DFT results

Formula  Theory  Atomic volume [Å^3/atom]
CuAu-I Ga0.5Al0.5As  DFT (PBEsol)  22.8